compound & space group & case & functional & lattice constant a [Å] & lattice constant c [Å] & mean distance from the doped site to its 10 nearest neighbours [Å] & change in volume per atom [%] \\
\hline
TiCoNiSi3 & R3m & Mo substituting for Ti, under -1% of biaxial strain in the (0001) plane (on the ordered crystal's own axes), 1 in 4 & GGA-PBE & 3.802 & 19.63 & 2.597 & -0.418 \\